Computed values

## α-AlF3 in #167, Nb incorporated on the Al sublattice
DFT (r2SCAN) results
nearest-neighbour Nb–F distance, charge state +1: 1.96 Å
off-center displacement of Nb (charge state +1): 0.00 Å
nearest-neighbour Nb–F distance, charge state 0: 2.04 Å
off-center displacement of Nb (charge state 0): 0.00 Å
nearest-neighbour Nb–F distance, charge state -1: 2.13 Å
off-center displacement of Nb (charge state -1): 0.00 Å